crystal & symmetry & method & result & experiment \\
\hline
Sc$_{2}$ReOs$_{5}$B$_{2}$ & P4/mbm, No. 127 & r²SCAN & density 15.37 g/cm³; cohesive energy 7.30 eV/atom; states at Fermi level 0.525 per eV per atom & - \\
NaFeI$_{4}$ & I$\bar{4}$, No. 82 & r2SCAN+U+rVV10 & density 3.82 g/cm³; energy above competing phases 102 meV/atom & - \\
Ca$_{2}$TaWO$_{6}$ & P2$_{1}$/c, No. 14 & r²SCAN & density 7.40 g/cm³; energy above competing phases 171 meV/atom; cohesive energy 6.57 eV/atom & - \\
NiSc$_{2}$SbO$_{6}$ & P1, No. 1 & r2SCAN+U+rVV10 & density 4.94 g/cm³; energy above competing phases 50 meV/atom & - \\
CrNi$_{2}$Ga$_{2}$ & Cmcm, No. 63 & r²SCAN & density 8.34 g/cm³; energy above competing phases 50 meV/atom; cohesive energy 3.97 eV/atom; states at Fermi level 0.35 per eV per atom & - \\
Fe$_{2}$VGe & Fm$\bar{3}$m, No. 225 & r²SCAN & density 8.22 g/cm³; energy above competing phases 62 meV/atom; cohesive energy 4.61 eV/atom; states at Fermi level 0.34 per eV per atom & - \\
KNiCoSe2 & I-4m2 & GGA-PBEsol & density 5.39 g/cm³; energy above competing phases 25 meV/atom; states at Fermi level 0.53 per eV per atom & - \\
WO$_{3}$(N$_{2}$O$_{4}$) & P$\bar{1}$, No. 2 & r2SCAN+rVV10 & density 4.12 g/cm³; energy above competing phases 25 meV/atom; cohesive energy 4.84 eV/atom & - \\
rock-salt MnN & Fm$\bar{3}$m, No. 225 & r²SCAN & density 6.23 g/cm³; cohesive energy 4.60 eV/atom; states at Fermi level 0.305 per eV per atom & - \\
Ti2CuSn & I4/mmm & r²SCAN & density 6.94 g/cm³; energy above competing phases 62 meV/atom; cohesive energy 4.39 eV/atom; states at Fermi level 0.51 per eV per atom & - \\
AgTcO(AsO4) & C2/c & r²SCAN & density 5.93 g/cm³; cohesive energy 4.51 eV/atom & - \\
KAl2SbO6 & Pna21 & r²SCAN & density 4.06 g/cm³; energy above competing phases 32 meV/atom; cohesive energy 5.28 eV/atom & - \\
MgZn$_{2}$Be$_{2}$Te$_{5}$ & C2, No. 5 & r2SCAN+rVV10 & density 5.06 g/cm³; energy above competing phases 24 meV/atom; cohesive energy 3.13 eV/atom & - \\
LiCu$_{2}$NbS$_{4}$ & I$\bar{4}$, No. 82 & r²SCAN & density 3.38 g/cm³; energy above competing phases 31 meV/atom; cohesive energy 4.35 eV/atom & - \\
Al$_{5}$BiP$_{4}$ & Cmc2$_{1}$, No. 36 & r2SCAN+rVV10 & density 3.49 g/cm³; energy above competing phases 52 meV/atom; cohesive energy 4.08 eV/atom & - \\
Al2BiSb & R-3m & r2SCAN+rVV10 & density 5.15 g/cm³; energy above competing phases 106 meV/atom; cohesive energy 3.22 eV/atom & - \\
WRe$_{4}$OsC$_{3}$ & P$\bar{6}$m2, No. 187 & r²SCAN & density 18.42 g/cm³; energy above competing phases 27 meV/atom; cohesive energy 7.76 eV/atom; states at Fermi level 0.27 per eV per atom & - \\
CoNi$_{2}$B$_{2}$ & C2/m, No. 12 & r²SCAN & density 7.92 g/cm³; energy above competing phases 17 meV/atom; cohesive energy 5.55 eV/atom; states at Fermi level 0.42 per eV per atom & - \\
HfNi$_{2}$N & P2/c, No. 13 & r²SCAN & density 11.39 g/cm³; energy above competing phases 49 meV/atom; cohesive energy 6.04 eV/atom; states at Fermi level 0.73 per eV per atom & - \\
TaO$_{2}$ & P2$_{1}$/c, No. 14 & r²SCAN & density 10.11 g/cm³; cohesive energy 7.40 eV/atom & TaO2 (phase not stated): density = 10 g/cm³ (tetragonal) \\
BiGeS4 & P2/c & r2SCAN+rVV10 & density 4.45 g/cm³; energy above competing phases 34 meV/atom; cohesive energy 3.51 eV/atom & - \\
YZrIrO$_{6}$ & P2$_{1}$/c, No. 14 & r²SCAN & density 7.27 g/cm³; energy above competing phases 26 meV/atom; cohesive energy 6.41 eV/atom & - \\
PbFe$_{2}$TeO$_{6}$ & Cmc2$_{1}$, No. 36 & r2SCAN+U & density 6.75 g/cm³; energy above competing phases 59 meV/atom & - \\
Zn$_{3}$TiO$_{5}$ & Pmn2$_{1}$, No. 31 & r²SCAN & density 5.42 g/cm³; energy above competing phases 31 meV/atom; cohesive energy 4.77 eV/atom & - \\
AuRe$_{3}$Se$_{4}$ & P$\bar{1}$, No. 2 & r2SCAN+rVV10 & density 10.73 g/cm³; energy above competing phases 108 meV/atom; cohesive energy 5.06 eV/atom & - \\
Cd2Zn3O5 & Pmn21 & r²SCAN & density 6.74 g/cm³; energy above competing phases 23 meV/atom; cohesive energy 3.54 eV/atom & - \\
Cu$_{2}$ZrO$_{4}$ & I4$_{1}$/a, No. 88 & r²SCAN & density 6.59 g/cm³; energy above competing phases 42 meV/atom; cohesive energy 5.55 eV/atom & - \\
La3Fe2Si4 & Amm2 & r²SCAN & density 5.67 g/cm³; cohesive energy 5.00 eV/atom; states at Fermi level 0.644 per eV per atom & - \\
Au$_{2}$Ir$_{2}$Te$_{5}$ & P2$_{1}$/m, No. 11 & r2SCAN+rVV10 & density 11.04 g/cm³; energy above competing phases 86 meV/atom; cohesive energy 4.09 eV/atom; states at Fermi level 0.28 per eV per atom & - \\
BaIn2Sn2As2 & R-3m & r2SCAN+rVV10 & density 5.72 g/cm³; energy above competing phases 21 meV/atom; cohesive energy 3.49 eV/atom; states at Fermi level 0.01 per eV per atom & - \\
Y$_{2}$BiNiO$_{6}$ & P2$_{1}$, No. 4 & r2SCAN+U+rVV10 & density 7.10 g/cm³; energy above competing phases 88 meV/atom & - \\
SbSiSe4 & C2/m & r2SCAN+rVV10 & density 4.67 g/cm³; energy above competing phases 57 meV/atom; cohesive energy 3.39 eV/atom & - \\